Relaxed structures from a DFT study of these cases:
- a regular C-C bond with added 2 H near the interface of SiO2 on the polar faces of 4H-SiC (model 4)
- a regular C-C bond near the interface of SiO2 on the polar faces of 4H-SiC (model 4)

They can include metastable forms and reference structures, such as a clean host or a free molecule. Learned potentials proposed many of the starting structures, and made any amorphous part.

A periodic cell (C92H10O62Si118), relaxed in r2SCAN:
282
Lattice="11.0972 0 0 -0.4268 11.089 0 -0.2095 -0.4619 25.8273" pbc="T T T"
C 8.883 4.119 0.641
C 10.211 9.212 0.552
C 1.644 0.391 0.709
C 9.736 1.12 0.717
C 6.71 1.914 0.684
C 0.76 3.327 0.71
C 7.176 9.958 0.688
C 4.18 10.664 0.741
C 3.767 2.572 0.828
C 5.919 4.712 0.807
C 2.945 5.532 0.777
C -0.045 6.277 0.761
C 8.044 7.029 0.787
C 5.07 7.734 0.826
C 2.182 8.559 0.763
Si 6.315 0.149 1.256
Si 0.349 1.605 1.343
Si 8.448 2.369 1.296
Si 10.591 4.567 1.34
Si 1.679 6.786 1.304
Si 9.767 7.518 1.307
Si 0.803 9.745 1.309
Si 8.919 10.456 1.258
Si 3.348 0.839 1.376
Si 2.477 3.815 1.355
Si 7.625 5.302 1.37
Si 4.643 6.004 1.362
Si 6.769 8.235 1.386
Si 5.444 3.054 1.515
Si 3.841 8.97 1.514
C 6.349 0.127 3.197
C 0.362 1.598 3.233
C 8.469 2.348 3.211
C 10.601 4.557 3.235
C 1.662 6.79 3.219
C 9.763 7.525 3.216
C 0.794 9.726 3.213
C 8.911 10.461 3.182
C 3.354 0.846 3.266
C 5.476 3.059 3.349
C 2.489 3.812 3.255
C 7.622 5.294 3.261
C 4.655 6.017 3.264
C 6.775 8.255 3.268
C 3.81 8.986 3.349
Si 9.749 1.103 3.84
Si -0.055 6.292 3.845
Si 10.183 9.239 3.849
Si 7.202 9.985 3.849
Si 1.641 0.363 3.867
Si 6.778 1.832 3.888
Si 3.758 2.573 3.913
Si 0.782 3.324 3.869
Si 8.901 4.061 3.871
Si 5.923 4.798 3.912
Si 2.931 5.542 3.865
Si 8.06 7.024 3.873
Si 5.086 7.742 3.915
Si 2.075 8.5 3.881
Si 4.229 10.727 3.897
C 9.75 1.102 5.741
C -0.061 6.286 5.737
C 10.182 9.245 5.743
C 7.2 9.985 5.75
C 1.645 0.368 5.757
C 6.777 1.836 5.779
C 3.774 2.579 5.788
C 0.783 3.321 5.755
C 8.9 4.057 5.759
C 5.922 4.798 5.787
C 2.929 5.544 5.752
C 8.053 7.02 5.762
C 5.075 7.755 5.787
C 2.07 8.507 5.763
C 4.224 10.727 5.781
Si 8.054 0.609 6.407
Si 5.067 1.355 6.425
Si 2.065 2.097 6.401
Si 10.175 2.824 6.39
Si 7.201 3.563 6.412
Si 4.207 4.307 6.398
Si 1.215 5.051 6.37
Si 9.331 5.783 6.383
Si 6.346 6.521 6.413
Si 3.356 7.271 6.388
Si 0.362 8.011 6.383
Si 8.477 8.75 6.385
Si 5.5 9.488 6.409
Si 2.508 10.233 6.394
Si 10.608 10.969 6.386
C -0.054 -0.111 8.284
C 8.052 0.609 8.308
C 5.066 1.355 8.328
C 2.069 2.111 8.291
C 10.169 2.822 8.289
C 7.199 3.561 8.312
C 4.207 4.305 8.282
C 1.213 5.052 8.253
C 9.324 5.781 8.274
C 6.333 6.516 8.3
C 3.355 7.277 8.27
C 0.362 8.014 8.276
C 8.476 8.747 8.281
C 5.5 9.488 8.31
C 2.512 10.239 8.286
Si 1.663 0.39 8.91
Si 9.755 1.098 8.939
Si 3.777 2.591 8.934
Si 0.771 3.34 8.9
Si 8.906 4.061 8.931
Si 5.907 4.784 8.927
Si 2.925 5.546 8.868
Si -0.065 6.277 8.881
Si 8.04 7.013 8.895
Si 5.058 7.761 8.92
Si 2.079 8.512 8.89
Si 10.183 9.256 8.899
Si 7.21 9.977 8.94
Si 6.777 1.84 8.956
Si 4.216 10.713 8.951
C 2.92 5.55 10.723
C 1.681 0.409 10.79
C 9.757 1.094 10.847
C 3.765 2.603 10.835
C 0.75 3.353 10.78
C 8.901 4.068 10.836
C 5.895 4.767 10.819
C -0.066 6.282 10.755
C 8.032 7.007 10.765
C 5.056 7.754 10.813
C 2.078 8.518 10.765
C 10.194 9.264 10.779
C 7.219 9.971 10.841
C 6.78 1.835 10.857
C 4.223 10.705 10.859
Si 1.648 6.783 11.341
Si 9.753 7.524 11.334
Si 0.377 1.623 11.418
Si 2.448 3.855 11.38
Si 7.592 5.284 11.428
Si 4.61 6.016 11.399
Si 6.776 8.244 11.432
Si 0.817 9.776 11.378
Si 6.37 0.102 11.495
Si 3.394 0.886 11.488
Si 8.496 2.343 11.491
Si 5.467 3.036 11.501
Si 10.594 4.6 11.485
Si 3.763 8.963 11.477
Si 8.923 10.448 11.516
C 2.311 3.97 13.22
C 1.648 6.799 13.179
C 9.735 7.538 13.151
C 0.858 9.851 13.226
C 0.398 1.641 13.279
C 7.533 5.268 13.313
C 4.58 5.984 13.272
C 6.782 8.223 13.323
C 6.397 0.077 13.399
C 3.516 0.892 13.427
C 8.547 2.349 13.409
C 5.464 2.917 13.44
C 3.753 8.896 13.438
H 3.056 3.27 13.532
C 10.559 4.66 13.496
C 8.944 10.419 13.546
Si 8.095 7.004 13.828
Si 1.726 0.457 13.909
Si 5.795 4.729 13.933
Si 2.854 5.588 13.86
Si -0.024 6.516 13.937
Si 5.098 7.656 13.925
Si 1.891 8.469 13.942
Si 10.356 9.128 13.945
Si 9.838 1.103 14.003
Si 6.878 1.806 14.018
Si 0.737 3.369 13.957
Si 8.831 4.125 14.028
Si 4.25 10.605 13.977
Si 7.178 9.904 14.073
C 4.319 2.064 14.2
H 3.657 2.699 14.787
H 4.815 1.571 15.043
C 0.373 8.039 15.168
O 8.434 6.965 15.44
O 2.794 5.497 15.494
O 5.372 7.482 15.547
O 1.559 0.531 15.553
O 10.092 1.198 15.64
O 0.838 3.09 15.602
O 5.617 4.876 15.559
O 4.292 10.479 15.621
O 7.067 1.857 15.652
O 8.579 4.337 15.66
O 6.839 9.807 15.71
Si 0.485 1.595 16.187
H 0.349 8.098 16.25
Si 8.443 5.736 16.502
Si 5.592 6.196 16.526
Si 5.51 10.113 16.63
Si 2.891 5.49 17.104
Si 6.778 1.786 17.238
O 7.03 6.016 17.306
O 9.77 5.735 17.414
O 5.563 2.804 17.543
O 4.283 6.275 17.487
O 6.263 0.303 17.554
O 1.435 6.063 17.551
O 0.574 1.517 17.776
O 3.235 4.072 17.815
O 4.951 9.118 17.806
O 8.044 1.966 18.242
Si -0.034 6.205 18.242
Si 4.499 3.4 18.599
O -0.343 7.77 18.561
O 10.516 10.396 19.118
Si 0.259 0.889 19.228
Si 4.599 9.601 19.328
O 3.94 -0.287 19.413
O 3.771 2.271 19.451
O 5.417 4.293 19.621
O 0.026 5.252 19.571
Si -0.01 8.961 19.605
O 10.144 1.782 19.844
Si 8.524 1.961 19.805
O 1.591 9.009 19.757
O 5.944 10.041 20.05
O 1.612 0.932 20.115
Si 3.232 0.953 20.164
O 2.245 6.471 20.24
O 4.035 8.364 20.218
O 7.937 3.379 20.378
Si 2.529 8.023 20.633
O 7.987 0.766 20.773
Si 6.448 3.889 20.823
Si 1.074 5.462 20.768
O 8.245 9.265 20.935
O 10.577 8.497 21.073
Si 7.077 10.353 21.112
O 1.798 4.156 21.402
O 5.812 2.603 21.566
O 3.683 1.061 21.729
O 8.583 6.744 21.715
O 6.542 5.146 21.837
Si 9.159 8.255 21.79
O 0.39 6.184 22.046
O 2.141 8.215 22.212
Si 4.586 2.156 22.496
O 6.574 10.079 22.63
Si 7.487 6.101 22.729
O 3.788 3.5 22.926
Si 2.448 4.366 22.894
Si 1.393 7.024 23.039
O 2.618 5.948 23.297
O 6.634 7.373 23.359
O 9.195 8.557 23.397
Si 6.253 8.938 23.739
O 5.213 1.543 23.869
O 8.225 5.168 23.875
O 7.657 2.544 24.047
O 4.644 9.033 23.95
O 2.971 -0.342 24.142
O 0.989 1.43 24.108
O 10.125 3.264 24.09
O 1.485 3.92 24.087
O -0.016 10.057 24.073
O 0.336 7.466 24.186
Si 10.375 8.678 24.514
Si 8.652 3.731 24.573
Si 1.473 0.004 24.68
Si 0.474 2.847 24.691
Si 6.271 2.274 24.856
Si 3.469 9.627 24.875
O 7.048 9.439 25.062
O 5.738 3.834 25.215
O 2.457 8.328 25.201
H 9.533 0.668 25.445
H 2.772 5.079 25.514
H -0.259 5.798 25.493
H 7.793 6.57 25.524
H 3.623 2.122 25.561
H 4.803 7.279 25.561

A periodic cell (C92H10O62Si118, charge +1, net moment 1 μB), relaxed in r2SCAN:
282
Lattice="11.0972 0 0 -0.4268 11.089 0 -0.2095 -0.4619 25.8273" pbc="T T T"
C 8.887 4.118 0.643
C 10.214 9.212 0.553
C 1.647 0.391 0.707
C 9.739 1.12 0.716
C 6.715 1.915 0.685
C 0.764 3.327 0.708
C 7.178 9.961 0.684
C 4.182 10.664 0.739
C 3.77 2.572 0.826
C 5.922 4.713 0.807
C 2.948 5.532 0.776
C -0.043 6.276 0.759
C 8.047 7.029 0.788
C 5.072 7.734 0.824
C 2.184 8.559 0.761
Si 6.317 0.15 1.25
Si 0.353 1.605 1.338
Si 8.452 2.369 1.292
Si 2.48 3.815 1.349
Si 10.595 4.566 1.336
Si 1.681 6.786 1.298
Si 9.77 7.518 1.304
Si 0.806 9.745 1.304
Si 8.922 10.456 1.253
Si 3.35 0.839 1.37
Si 7.629 5.301 1.367
Si 4.646 6.004 1.357
Si 6.772 8.236 1.378
Si 5.447 3.054 1.51
Si 3.844 8.969 1.509
C 6.351 0.126 3.195
C 0.365 1.597 3.231
C 8.472 2.347 3.21
C 10.604 4.556 3.234
C 1.663 6.789 3.217
C 9.765 7.523 3.216
C 0.797 9.724 3.212
C 8.914 10.46 3.181
C 3.356 0.845 3.264
C 5.478 3.058 3.348
C 2.491 3.811 3.253
C 7.625 5.292 3.261
C 4.657 6.015 3.262
C 6.777 8.254 3.264
C 3.811 8.984 3.346
Si 9.752 1.102 3.833
Si -0.052 6.29 3.84
Si 10.185 9.238 3.842
Si 7.205 9.983 3.84
Si 1.643 0.361 3.858
Si 6.781 1.831 3.878
Si 3.76 2.572 3.904
Si 0.784 3.323 3.862
Si 8.904 4.06 3.865
Si 5.925 4.796 3.904
Si 2.933 5.541 3.857
Si 8.063 7.022 3.866
Si 5.087 7.74 3.907
Si 2.077 8.497 3.875
Si 4.231 10.725 3.888
C 9.752 1.101 5.739
C -0.059 6.283 5.739
C 10.184 9.242 5.742
C 7.202 9.981 5.745
C 1.646 0.365 5.754
C 6.779 1.834 5.775
C 3.774 2.577 5.784
C 0.785 3.32 5.753
C 8.904 4.054 5.759
C 5.924 4.797 5.785
C 2.929 5.542 5.751
C 8.055 7.017 5.76
C 5.075 7.751 5.785
C 2.072 8.502 5.762
C 4.224 10.723 5.776
Si 8.057 0.606 6.393
Si 5.068 1.352 6.407
Si 2.064 2.095 6.388
Si 10.178 2.822 6.386
Si 7.204 3.561 6.401
Si 4.207 4.307 6.385
Si 1.217 5.048 6.367
Si 9.333 5.781 6.377
Si 6.348 6.52 6.402
Si 3.357 7.266 6.383
Si 0.363 8.008 6.377
Si 8.478 8.746 6.376
Si 5.502 9.484 6.395
Si 2.508 10.229 6.383
Si 10.608 10.966 6.375
C -0.058 -0.116 8.279
C 8.056 0.603 8.299
C 5.067 1.35 8.315
C 2.066 2.107 8.285
C 10.175 2.821 8.297
C 7.201 3.559 8.306
C 4.207 4.304 8.276
C 1.215 5.049 8.258
C 9.325 5.778 8.276
C 6.334 6.517 8.295
C 3.355 7.267 8.276
C 0.362 8.009 8.277
C 8.476 8.743 8.279
C 5.502 9.481 8.303
C 2.511 10.233 8.281
Si 1.656 0.383 8.886
Si 9.754 1.096 8.93
Si 6.782 1.833 8.925
Si 3.775 2.588 8.899
Si 0.779 3.339 8.905
Si 8.909 4.059 8.925
Si 5.909 4.787 8.903
Si 2.923 5.536 8.873
Si -0.064 6.273 8.879
Si 8.041 7.011 8.889
Si 5.058 7.756 8.913
Si 2.078 8.504 8.883
Si 10.181 9.251 8.89
Si 7.211 9.972 8.927
Si 4.219 10.704 8.921
C 2.919 5.529 10.745
C 1.667 0.401 10.775
C 9.752 1.092 10.847
C 6.787 1.824 10.834
C 3.773 2.587 10.806
C 0.767 3.352 10.803
C 8.903 4.064 10.839
C 5.896 4.775 10.805
C -0.066 6.277 10.76
C 8.03 7.005 10.766
C 5.054 7.752 10.816
C 2.077 8.508 10.766
C 10.189 9.259 10.777
C 7.217 9.968 10.837
C 4.228 10.692 10.841
Si 1.647 6.772 11.348
Si 9.751 7.519 11.332
Si 3.386 0.86 11.389
Si 0.368 1.622 11.411
Si 5.485 3.036 11.397
Si 2.473 3.828 11.415
Si 7.595 5.283 11.423
Si 4.606 6.017 11.397
Si 6.774 8.242 11.43
Si 0.812 9.764 11.366
Si 6.371 0.098 11.472
Si 8.491 2.342 11.481
Si 10.597 4.597 11.489
Si 3.759 8.96 11.469
Si 8.92 10.445 11.509
C 1.647 6.79 13.19
C 9.728 7.536 13.152
C 0.855 9.85 13.214
C 0.372 1.645 13.274
C 2.349 3.928 13.297
C 7.519 5.261 13.312
C 4.568 5.995 13.274
C 6.777 8.228 13.326
C 6.391 0.078 13.388
C 3.509 0.967 13.372
C 8.496 2.354 13.411
C 5.373 2.908 13.376
C 3.739 8.933 13.446
C 10.557 4.655 13.505
C 8.933 10.418 13.547
C 4.232 2.14 13.754
Si 8.089 7.005 13.833
Si 1.666 0.448 13.907
H 3.06 3.271 13.855
Si 5.785 4.764 13.943
Si 2.851 5.592 13.896
Si -0.032 6.518 13.948
Si 5.098 7.673 13.935
Si 10.347 9.128 13.947
Si 9.805 1.101 14.008
Si 6.849 1.77 14.047
Si 0.725 3.362 13.984
Si 8.819 4.127 14.039
Si 1.879 8.471 13.951
Si 4.278 10.631 13.996
Si 7.175 9.901 14.082
C 0.363 8.048 15.171
O 8.43 6.961 15.44
O 1.47 0.473 15.536
O 2.799 5.515 15.524
O 5.377 7.484 15.547
O 10.042 1.214 15.64
O 0.818 3.062 15.616
O 5.61 4.878 15.56
O 4.281 10.569 15.624
O 6.963 1.901 15.659
O 8.567 4.337 15.665
O 6.806 9.848 15.712
Si 0.442 1.574 16.202
H 0.34 8.109 16.252
H 3.439 2.117 16.487
Si 8.444 5.736 16.514
Si 5.591 6.202 16.538
H 3.483 1.387 16.603
Si 5.489 10.175 16.652
Si 2.886 5.524 17.142
Si 6.757 1.845 17.272
O 7.029 6.017 17.308
O 9.776 5.735 17.409
O 4.289 6.305 17.496
O 6.224 0.364 17.574
O 5.616 2.919 17.624
O 1.425 6.102 17.554
O 0.547 1.492 17.781
O 4.92 9.158 17.79
O 3.227 4.123 17.881
O 8.069 1.974 18.22
Si -0.042 6.217 18.26
O -0.371 7.776 18.575
Si 4.495 3.451 18.663
O 10.505 10.398 19.144
Si 0.247 0.889 19.252
Si 4.591 9.605 19.336
O 3.94 -0.279 19.435
O 3.784 2.274 19.458
O 0.028 5.247 19.572
Si -0.018 8.962 19.623
O 5.373 4.349 19.705
O 1.586 9.004 19.748
Si 8.516 1.972 19.801
O 10.136 1.793 19.856
O 5.962 10.009 20.027
O 1.612 0.947 20.115
Si 3.231 0.965 20.179
O 2.241 6.468 20.232
O 4.03 8.356 20.204
O 7.912 3.387 20.359
Si 2.524 8.019 20.629
O 7.963 0.77 20.748
Si 1.078 5.456 20.772
Si 6.439 3.899 20.86
O 8.264 9.283 20.939
O -0.512 8.494 21.093
Si 7.077 10.352 21.103
O 1.809 4.154 21.403
O 5.815 2.596 21.58
O 3.674 1.071 21.743
O 8.58 6.753 21.721
Si 9.16 8.262 21.801
O 6.554 5.138 21.886
O 0.393 6.178 22.047
O 2.141 8.214 22.206
Si 4.586 2.158 22.512
O 6.566 10.079 22.617
Si 7.5 6.11 22.753
O 3.795 3.505 22.939
Si 2.454 4.37 22.898
Si 1.394 7.024 23.039
O 2.622 5.952 23.297
O 6.643 7.379 23.378
O 9.191 8.561 23.407
Si 6.254 8.945 23.739
O 5.214 1.539 23.88
O 8.25 5.182 23.894
O 4.646 9.033 23.949
O 7.66 2.554 24.045
O 2.974 -0.343 24.14
O 0.999 1.433 24.105
O 10.128 3.258 24.09
O 1.485 3.927 24.088
O -0.016 10.06 24.073
O 0.337 7.468 24.184
Si 10.378 8.68 24.515
Si 8.66 3.734 24.576
Si 1.476 0.005 24.676
Si 0.479 2.847 24.688
Si 6.277 2.277 24.856
Si 3.471 9.627 24.872
O 7.047 9.462 25.058
O 5.742 3.835 25.216
O 2.459 8.328 25.2
H 9.536 0.668 25.443
H 2.775 5.079 25.512
H -0.257 5.797 25.491
H 7.798 6.568 25.524
H 3.627 2.122 25.56
H 4.804 7.278 25.558

A periodic cell (C92H10O62Si118, charge -2), relaxed in r2SCAN:
282
Lattice="11.0972 0 0 -0.4268 11.089 0 -0.2095 -0.4619 25.8273" pbc="T T T"
C 10.212 9.214 0.546
C 8.883 4.12 0.635
C 1.645 0.393 0.702
C 9.736 1.121 0.711
C 6.709 1.915 0.675
C 0.761 3.329 0.701
C 7.176 9.959 0.689
C 4.18 10.665 0.732
C 3.767 2.574 0.819
C 5.919 4.714 0.8
C 2.945 5.533 0.768
C -0.045 6.278 0.752
C 8.044 7.032 0.781
C 5.071 7.736 0.818
C 2.183 8.56 0.756
Si 6.314 0.15 1.257
Si 0.35 1.607 1.343
Si 8.448 2.37 1.295
Si 10.593 4.569 1.339
Si 1.679 6.787 1.303
Si 9.768 7.52 1.306
Si 0.804 9.746 1.308
Si 8.919 10.458 1.262
Si 3.349 0.842 1.374
Si 2.479 3.817 1.354
Si 7.626 5.304 1.367
Si 4.643 6.006 1.36
Si 6.77 8.236 1.386
Si 5.444 3.056 1.511
Si 3.841 8.971 1.511
C 6.349 0.13 3.188
C 0.365 1.6 3.225
C 8.47 2.35 3.203
C 2.491 3.814 3.246
C 10.603 4.558 3.226
C 1.663 6.793 3.211
C 9.766 7.527 3.208
C 0.796 9.728 3.206
C 8.913 10.463 3.177
C 3.355 0.848 3.257
C 5.477 3.061 3.34
C 7.624 5.295 3.251
C 4.656 6.02 3.255
C 6.776 8.257 3.26
C 3.81 8.989 3.339
Si 9.752 1.106 3.843
Si -0.053 6.293 3.848
Si 1.644 0.365 3.87
Si 6.779 1.835 3.889
Si 3.76 2.575 3.914
Si 0.784 3.326 3.872
Si 8.903 4.063 3.873
Si 5.925 4.8 3.912
Si 2.933 5.543 3.867
Si 8.063 7.026 3.873
Si 5.086 7.746 3.916
Si 2.076 8.502 3.885
Si 10.185 9.242 3.852
Si 7.202 9.987 3.85
Si 4.229 10.729 3.899
C 1.648 0.37 5.749
C 9.754 1.105 5.732
C 0.787 3.322 5.747
C 8.904 4.059 5.749
C 2.931 5.545 5.743
C -0.058 6.287 5.73
C 8.058 7.023 5.749
C 10.185 9.248 5.736
C 7.199 9.988 5.738
C 6.779 1.839 5.768
C 3.776 2.58 5.777
C 5.925 4.802 5.776
C 5.075 7.761 5.777
C 2.072 8.508 5.756
C 4.223 10.73 5.771
Si 8.057 0.612 6.407
Si 5.068 1.357 6.429
Si 2.07 2.099 6.41
Si 10.179 2.828 6.398
Si 7.205 3.566 6.414
Si 4.209 4.308 6.402
Si 1.219 5.05 6.38
Si 9.334 5.785 6.387
Si 6.349 6.529 6.408
Si 3.358 7.271 6.393
Si 0.364 8.011 6.387
Si 8.477 8.754 6.385
Si 5.498 9.495 6.416
Si 2.509 10.236 6.403
Si 10.613 10.973 6.392
C -0.048 -0.107 8.278
C 8.058 0.612 8.288
C 5.068 1.355 8.312
C 2.076 2.11 8.285
C 10.176 2.826 8.285
C 7.204 3.566 8.296
C 4.213 4.304 8.27
C 1.219 5.049 8.251
C 9.327 5.784 8.267
C 6.338 6.533 8.274
C 3.358 7.274 8.263
C 0.363 8.012 8.269
C 8.474 8.755 8.266
C 5.494 9.5 8.308
C 2.512 10.239 8.284
Si 1.67 0.395 8.929
Si 9.755 1.102 8.945
Si 0.783 3.333 8.924
Si 8.909 4.063 8.943
Si 5.914 4.802 8.915
Si 2.933 5.537 8.886
Si -0.059 6.271 8.892
Si 8.041 7.022 8.893
Si 5.061 7.768 8.922
Si 2.082 8.507 8.896
Si 10.181 9.259 8.895
Si 7.208 9.987 8.944
Si 6.779 1.839 8.952
Si 3.786 2.59 8.956
Si 4.208 10.728 8.975
C 2.934 5.535 10.724
C 8.038 7.023 10.748
C 1.687 0.407 10.799
C 9.752 1.095 10.836
C 6.786 1.828 10.817
C 3.796 2.605 10.824
C 0.77 3.336 10.787
C 8.91 4.072 10.832
C 5.911 4.807 10.764
C -0.057 6.272 10.754
C 5.058 7.77 10.8
C 2.079 8.506 10.755
C 10.186 9.264 10.757
C 7.211 9.983 10.835
C 4.202 10.722 10.882
Si 9.759 7.52 11.325
Si 0.373 1.615 11.423
Si 7.6 5.298 11.427
Si 4.62 6.02 11.387
Si 1.664 6.759 11.354
Si 6.775 8.256 11.429
Si 0.811 9.763 11.356
Si 6.352 0.125 11.499
Si 8.479 2.35 11.494
Si 5.518 3.082 11.5
Si 2.484 3.826 11.464
Si 10.621 4.58 11.51
Si 3.759 8.97 11.48
Si 8.917 10.454 11.512
Si 3.389 0.932 11.57
C 9.747 7.53 13.135
C 2.32 3.944 13.22
C 4.597 6.004 13.25
C 1.667 6.781 13.182
C 0.798 9.77 13.182
C 0.368 1.607 13.276
C 5.733 3.116 13.256
C 7.591 5.354 13.299
C 6.779 8.25 13.318
C 6.353 0.11 13.402
C 8.544 2.347 13.398
C 3.744 8.888 13.421
C 3.361 0.768 13.534
C 10.57 4.63 13.506
C 8.928 10.419 13.532
Si 2.876 5.498 13.826
Si 8.116 7.04 13.816
Si 1.597 0.333 13.887
Si 0.814 3.339 13.936
Si 5.856 4.765 13.861
Si -0.009 6.488 13.918
Si 5.089 7.661 13.905
Si 1.88 8.442 13.924
Si 10.334 9.098 13.933
Si 9.797 1.118 13.986
Si 6.81 1.893 13.963
Si 8.832 4.138 14.004
Si 4.209 10.595 13.987
Si 7.155 9.939 14.056
H 3.532 2.802 14.386
C 3.706 1.781 14.689
H 4.731 1.706 15.026
C 0.361 8.025 15.161
O 8.443 7.012 15.441
O 1.316 0.335 15.531
O 5.674 4.911 15.51
O 2.804 5.52 15.484
O 5.366 7.514 15.54
O 9.974 1.234 15.639
H 3.119 1.536 15.571
O 7.015 1.904 15.624
O 0.836 3.012 15.596
O 8.585 4.362 15.649
O 4.274 10.387 15.627
O 6.856 9.839 15.712
Si 0.394 1.542 16.147
H 0.344 8.08 16.242
Si 8.446 5.761 16.472
Si 5.612 6.206 16.483
Si 5.515 10.111 16.613
Si 2.907 5.505 17.073
Si 6.748 1.806 17.194
O 7.043 6.043 17.299
O 9.772 5.756 17.406
O 6.209 0.33 17.528
O 4.314 6.259 17.474
O 5.573 2.851 17.572
O 1.459 6.097 17.557
O 0.538 1.481 17.747
O 3.208 4.098 17.844
O 4.996 9.124 17.83
O 8.016 1.945 18.229
Si -0.022 6.219 18.211
Si 4.486 3.434 18.596
O -0.341 7.777 18.576
O 10.495 10.401 19.149
Si 0.242 0.898 19.206
Si 4.601 9.632 19.32
O 3.918 -0.274 19.394
O 3.776 2.292 19.459
O 0.042 5.268 19.552
Si -0.017 8.968 19.61
O 5.385 4.322 19.651
O 10.134 1.802 19.827
Si 8.511 1.966 19.776
O 1.583 9.026 19.776
O 1.6 0.957 20.095
Si 3.22 0.971 20.142
O 5.912 10.11 20.084
O 2.267 6.489 20.249
O 4.039 8.4 20.23
O 7.92 3.382 20.36
Si 2.536 8.043 20.634
Si 1.087 5.477 20.744
O 8.014 0.777 20.787
Si 6.436 3.894 20.815
O 8.214 9.252 20.932
O 10.567 8.512 21.085
Si 7.075 10.375 21.119
O 1.804 4.168 21.389
O 5.811 2.607 21.57
O 3.67 1.066 21.717
O 8.587 6.744 21.722
O 6.545 5.142 21.846
Si 9.148 8.262 21.789
O 0.397 6.191 22.029
O 2.146 8.226 22.218
Si 4.577 2.157 22.485
O 6.588 10.095 22.645
Si 7.489 6.1 22.731
O 3.778 3.5 22.925
Si 2.442 4.372 22.883
Si 1.392 7.03 23.029
O 2.615 5.951 23.295
O 6.635 7.377 23.355
O 9.186 8.568 23.397
Si 6.256 8.944 23.739
O 5.205 1.545 23.86
O 8.23 5.169 23.876
O 4.646 9.038 23.942
O 7.652 2.546 24.04
O 2.971 -0.343 24.134
O 0.995 1.433 24.101
O 10.119 3.253 24.084
O 1.469 3.926 24.069
O -0.018 10.061 24.066
O 0.328 7.469 24.173
Si 10.371 8.683 24.511
Si 8.65 3.728 24.573
Si 1.474 0.005 24.677
Si 0.472 2.847 24.686
Si 6.266 2.275 24.849
Si 3.469 9.628 24.87
O 7.049 9.438 25.064
O 5.737 3.836 25.205
O 2.455 8.33 25.19
H 9.534 0.667 25.439
H 2.772 5.08 25.506
H -0.258 5.799 25.485
H 7.794 6.574 25.518
H 3.621 2.124 25.553
H 4.806 7.28 25.553
